r²SCAN predicts that Ga1 Sb6 Ti10 (space group P-31m, no. 162) has a resistivity × MFP, worst axis of 40.9 ×10⁻¹⁶ Ω m².

r²SCAN gives B4 Ru1 (space group Pmmn, no. 59) a resistivity × MFP, worst axis of 89.9 ×10⁻¹⁶ Ω m².

r²SCAN gives Co5 Mo1 Ti6 (space group Immm, no. 71) a resistivity × MFP, worst axis of 17.3 ×10⁻¹⁶ Ω m² and a charge-current spin polarization Pj of 25 %.

r²SCAN predicts that Al7 Ge1 Sr2 (space group P4mm, no. 99) has a resistivity × MFP, worst axis of 62.6 ×10⁻¹⁶ Ω m².

r²SCAN+rVV10 gives At1 Ba2 C2 (space group C2/c, no. 15) a resistivity × MFP, worst axis of 83.2 ×10⁻¹⁶ Ω m².

r²SCAN predicts that Sr5AgAu2 (space group I4/mcm) has a resistivity × MFP, worst axis of 41.1 ×10⁻¹⁶ Ω m².

r²SCAN predicts that Al3 Au1 Ba2 (space group Fmmm, no. 69) has a resistivity × MFP, worst axis of 42.1 ×10⁻¹⁶ Ω m².

r²SCAN predicts that Ir1 Pt1 Ta1 V1 (space group Pmmm, no. 47) has a resistivity × MFP, worst axis of 13.6 ×10⁻¹⁶ Ω m².

r²SCAN predicts that Ca3Zn3Al8 (space group Immm) has a resistivity × MFP, worst axis of 24.1 ×10⁻¹⁶ Ω m².

r²SCAN gives Au4 Ge2 Hf3 (space group P-62m, no. 189) a resistivity × MFP, worst axis of 47.5 ×10⁻¹⁶ Ω m².

r²SCAN+rVV10 gives Np1 Rh1 Se3 Tl1 (space group Cmcm, no. 63) a resistivity × MFP, worst axis of 72.9 ×10⁻¹⁶ Ω m².

r²SCAN gives Ru4AlGe3 (space group P4/mmm) a resistivity × MFP, worst axis of 15.9 ×10⁻¹⁶ Ω m².

r²SCAN predicts that Au1 Bi2 Pd8 (space group C2/m, no. 12) has a resistivity × MFP, worst axis of 22.8 ×10⁻¹⁶ Ω m².

r²SCAN gives Zr5Sb3 (space group P63/mcm) a resistivity × MFP, worst axis of 33.7 ×10⁻¹⁶ Ω m² and a charge-current spin polarization Pj of -20 %.

r²SCAN predicts that B1 La2 Ni1 Pt6 (space group R-3m, no. 166) has a resistivity × MFP, worst axis of 27.0 ×10⁻¹⁶ Ω m².

r²SCAN gives Au4Sn2BiSb (space group I4/mmm) a resistivity × MFP, worst axis of 9.83 ×10⁻¹⁶ Ω m².